Simulation summary

- amorphous InGaZnO4, In atom (with a share of the trapped electrons; neighbours O at 2.21, 2.25, 2.26 and 2.28 Å; nearest metal In at 2.83 Å; 1.59 Å from the defect) at an O vacancy holding one H (charge -1; as H on metal; the missing O was bonded to 3 In and 1 Ga; nearest metals In at 1.6 Å, In at 1.8 Å, In at 2.2 Å, Zn at 3.5 Å and Ga at 3.6 Å): LAK on r2SCAN geometries (remark: such values missed their lab check, which had only other elements; a learned potential made the glass; metals trap two of the electrons, and in HSE06 such forms are almost never as stable as charge +1) ¹¹⁵In NMR quadrupolar coupling parameter C_Q -219 MHz, EFG asymmetry parameter η 0.42
- amorphous mixed oxide of indium, gallium and zinc in the atomic proportions 5:1:6, In atom (bonded to 6 O at 2.13 to 2.26 Å), quenched sample no. 4, free of defects: DFT (r2SCAN) (remark: such values missed their lab check, which had only other elements; a learned potential made the glass) ¹¹⁵In NMR quadrupolar coupling parameter C_Q 176 MHz, EFG asymmetry parameter η 0.48
- amorphous mixed oxide of indium, gallium and zinc in the atomic proportions 3:1:1, In atom (neighbours O at 2.07, 2.07, 2.12, 2.16 and 2.23 Å; nearest metal In at 3.07 Å; 2.5 Å from the defect) at an O vacancy (charge +2; the missing O was bonded to 2 In, 1 Ga and 1 Zn; nearest metals Zn at 2.1 Å, In at 2.5 Å, In at 2.5 Å, Ga at 2.7 Å and In at 3.5 Å): DFT (r2SCAN) (remark: such values missed their lab check, which had only other elements; a learned potential made the glass; includes a lasting rearrangement of the glass) ¹¹⁵In NMR quadrupolar coupling parameter C_Q 245 MHz, EFG asymmetry parameter η 0.19
- amorphous mixed oxide of indium, gallium and zinc in the atomic proportions 4:1:1, In atom (bonded to 6 O; 3.84 Å from the defect) at an O vacancy holding one H (charge -1; as H on metal; the missing O was bonded to 3 In and 1 Zn; nearest metals Zn at 1.6 Å, In at 2.1 Å, In at 2.2 Å, In at 3.6 Å and In at 3.7 Å): LAK on r2SCAN geometries (remark: such values missed their lab check, which had only other elements; a learned potential made the glass; it may ionize in a larger cell; metals trap two of the electrons, and in HSE06 such forms are almost never as stable as charge +1; includes a lasting rearrangement of the glass) ¹¹⁵In NMR quadrupolar coupling parameter C_Q 134 MHz
- amorphous mixed oxide of indium, gallium and zinc in the atomic proportions 2:1:1, In atom (bonded to 5 O; 3.69 Å from the defect) at an O vacancy (charge +2; the missing O was bonded to 3 In; nearest metals In at 2.2 Å, In at 2.5 Å, Ga at 2.7 Å, Zn at 2.7 Å and Zn at 2.8 Å): LAK on r2SCAN geometries (remark: such values missed their lab check, which had only other elements; a learned potential made the glass; includes a lasting rearrangement of the glass) ¹¹⁵In NMR quadrupolar coupling parameter C_Q -295 MHz
- amorphous mixed oxide of indium, gallium and zinc in the atomic proportions 2:1:2, In atom (bonded to 6 O; 3.50 Å from the defect) at interstitial H (charge -1; as H on metal; nearest metals Zn at 1.6 Å, Ga at 1.8 Å, In at 3.0 Å, Zn at 3.5 Å and In at 3.5 Å): LAK on r2SCAN geometries (remark: such values missed their lab check, which had only other elements; a learned potential made the glass; usually not the lowest form at this charge; includes a lasting rearrangement of the glass) ¹¹⁵In NMR quadrupolar coupling parameter C_Q -129 MHz
- amorphous oxide of In and Ga in the atomic ratio 3:1, In atom (bonded to 5 O and 1 H; to 6 O without the defect; 2.27 Å from the defect) at interstitial H (charge -1; as H on metal; nearest metals Ga at 1.5 Å, In at 2.3 Å, In at 2.5 Å, In at 3.3 Å and Ga at 3.4 Å): DFT (r2SCAN) (remark: such values missed their lab check, which had only other elements; a learned potential made the glass; usually not the lowest form at this charge; includes a lasting rearrangement of the glass) ¹¹⁵In NMR quadrupolar coupling parameter C_Q 272 MHz, EFG asymmetry parameter η 0.53
- amorphous In-Ga-Zn oxide (In:Ga:Zn = 2:2:1), In atom (bonded to 5 O; 2.42 Å from the defect) at interstitial H (charge +1; as a hydroxyl; nearest metals Zn at 2.4 Å, In at 2.4 Å, Zn at 2.6 Å, Ga at 2.7 Å and Zn at 2.9 Å): HSE06 on r2SCAN geometries (remark: such values missed their lab check, which had only other elements; a learned potential made the glass) ¹¹⁵In NMR quadrupolar coupling parameter C_Q -312 MHz
- amorphous mixed oxide of indium, gallium and zinc in the atomic proportions 2:1:3, In atom (bonded to 6 O; 3.57 Å from the defect) at an O vacancy holding one H (charge +1; as H on metal; the missing O was bonded to 2 In and 1 Zn; nearest metals Zn at 1.8 Å, In at 2.0 Å, In at 2.3 Å, In at 3.3 Å and Zn at 3.5 Å): DFT (r2SCAN) (remark: such values missed their lab check, which had only other elements; a learned potential made the glass) ¹¹⁵In NMR quadrupolar coupling parameter C_Q 139 MHz, EFG asymmetry parameter η 0.83
- amorphous mixed oxide of indium, gallium and zinc in the atomic proportions 3:2:1, In atom (bonded to 5 O at 2.10 to 2.19 Å), quenched sample no. 2, free of defects: LAK on r2SCAN geometries (remark: such values missed their lab check, which had only other elements; a learned potential made the glass) ¹¹⁵In NMR quadrupolar coupling parameter C_Q -177 MHz
- amorphous In-Ga-Zn oxide (In:Ga:Zn = 4:2:3), In atom (bonded to 4 O at 1.99 to 2.12 Å), defect-free, quenched sample 3: LAK on r2SCAN geometries (remark: such values missed their lab check, which had only other elements; a learned potential made the glass) ¹¹⁵In NMR quadrupolar coupling parameter C_Q -278 MHz
- amorphous mixed oxide of indium, gallium and zinc in the atomic proportions 5:1:3, In atom (bonded to 6 O at 2.09 to 2.30 Å), quenched sample no. 3, free of defects: HSE06 on r2SCAN geometries (remark: such values missed their lab check, which had only other elements; a learned potential made the glass) ¹¹⁵In NMR quadrupolar coupling parameter C_Q -206 MHz
- amorphous oxide of In and Zn in the atomic ratio 2:1, In atom (bonded to 5 O; 2.53 Å from the defect) at an O vacancy holding one H (charge -1; as H on metal; the missing O was bonded to 3 In and 1 Zn; nearest metals Zn at 1.8 Å, In at 1.8 Å, In at 2.2 Å, Zn at 2.9 Å and In at 3.2 Å): HSE06 on r2SCAN geometries (remark: such values missed their lab check, which had only other elements; a learned potential made the glass; it may ionize in a larger cell; metals trap two of the electrons, and in HSE06 such forms are almost never as stable as charge +1; the sign means little, as η is near 1) ¹¹⁵In NMR quadrupolar coupling parameter C_Q 77 MHz
- amorphous oxide of In and Ga in the atomic ratio 1:1, In atom (bonded to 6 O; 3.83 Å from the defect) at interstitial H (charge -1; as H on metal; nearest metals In at 1.8 Å, Ga at 2.1 Å, In at 2.3 Å, Ga at 3.3 Å and In at 3.4 Å): HSE06 on r2SCAN geometries (remark: such values missed their lab check, which had only other elements; a learned potential made the glass; usually not the lowest form at this charge) ¹¹⁵In NMR quadrupolar coupling parameter C_Q -274 MHz
- amorphous In-Ga-Zn oxide (In:Ga:Zn = 10:1:1), In atom (bonded to 6 O; 2.89 Å from the defect) at interstitial H (charge +1; as a hydroxyl; nearest metals In at 2.5 Å, In at 2.6 Å, In at 2.6 Å, In at 2.9 Å and In at 3.1 Å): HSE06 on r2SCAN geometries (remark: such values missed their lab check, which had only other elements; a learned potential made the glass) ¹¹⁵In NMR quadrupolar coupling parameter C_Q 329 MHz
- amorphous In₂O₃ (a-In₂O₃), In atom (bonded to 5 O at 2.09 to 2.32 Å), quenched sample no. 2, free of defects: DFT (r2SCAN) (remark: such values missed their lab check, which had only other elements; a learned potential made the glass) ¹¹⁵In NMR quadrupolar coupling parameter C_Q 240 MHz, EFG asymmetry parameter η 0.84
- amorphous mixed oxide of indium, gallium and zinc in the atomic proportions 1:1:2, In atom (bonded to 5 O; to 6 O without the defect; 2.12 Å from the defect) at an O vacancy (charge 0; the missing O was bonded to 1 In, 1 Ga and 2 Zn; nearest metals Zn at 1.6 Å, Zn at 1.7 Å, In at 2.1 Å, Ga at 2.9 Å and Ga at 3.7 Å): LAK on r2SCAN geometries (remark: such values missed their lab check, which had only other elements; a learned potential made the glass; includes a lasting rearrangement of the glass) ¹¹⁵In NMR quadrupolar coupling parameter C_Q -327 MHz
- amorphous mixed oxide of indium, gallium and zinc in the atomic proportions 1:1:4, In atom (bonded to 5 O at 1.97 to 2.26 Å), quenched sample no. 1, free of defects: HSE06 on r2SCAN geometries (remark: such values missed their lab check, which had only other elements; a learned potential made the glass) ¹¹⁵In NMR quadrupolar coupling parameter C_Q -279 MHz
- amorphous oxide of In and Ga in the atomic ratio 2:1, In atom (neighbours O at 2.15, 2.21, 2.24, 2.34, 2.35 and 2.57 Å; H at 1.81 Å; nearest metal In at 2.89 Å; 1.81 Å from the defect) at interstitial H (charge -1; as H on metal; nearest metals In at 1.8 Å, In at 2.2 Å, In at 2.5 Å, In at 3.0 Å and In at 3.2 Å): HSE06 on r2SCAN geometries (remark: such values missed their lab check, which had only other elements; a learned potential made the glass; usually not the lowest form at this charge; includes a lasting rearrangement of the glass) ¹¹⁵In NMR quadrupolar coupling parameter C_Q -265 MHz, EFG asymmetry parameter η 0.75
- amorphous mixed oxide of indium, gallium and zinc in the atomic proportions 1:3:2, In atom (bonded to 4 O at 2.02 to 2.08 Å), quenched sample no. 7, free of defects: HSE06 on r2SCAN geometries (remark: such values missed their lab check, which had only other elements; a learned potential made the glass) ¹¹⁵In NMR quadrupolar coupling parameter C_Q 114 MHz
- amorphous mixed oxide of indium, gallium and zinc in the atomic proportions 3:1:2, In atom (bonded to 6 O at 2.03 to 2.52 Å), quenched sample no. 3, free of defects: LAK on r2SCAN geometries (remark: such values missed their lab check, which had only other elements; a learned potential made the glass) ¹¹⁵In NMR quadrupolar coupling parameter C_Q -220 MHz
- amorphous oxide of In and Zn in the atomic ratio 1:2, In atom (bonded to 5 O and 1 H; to 6 O without the defect; 2.21 Å from the defect) at an O vacancy holding two H (charge +2; as one H on metal and a hydroxyl; the missing O was bonded to 2 In and 2 Zn; nearest metals Zn at 1.9 Å, In at 2.0 Å, In at 2.3 Å, Zn at 3.0 Å and Zn at 3.5 Å): HSE06 on r2SCAN geometries (remark: such values missed their lab check, which had only other elements; a learned potential made the glass) ¹¹⁵In NMR quadrupolar coupling parameter C_Q 137 MHz
- amorphous oxide of In and Zn in the atomic ratio 1:3, In atom (bonded to 5 O; 3.67 Å from the defect) at an O vacancy (charge +2; the missing O was bonded to 3 In and 1 Zn; nearest metals In at 2.0 Å, In at 2.2 Å, In at 2.6 Å, Zn at 2.8 Å and Zn at 2.9 Å): HSE06 on r2SCAN geometries (remark: such values missed their lab check, which had only other elements; a learned potential made the glass; includes a lasting rearrangement of the glass) ¹¹⁵In NMR quadrupolar coupling parameter C_Q 207 MHz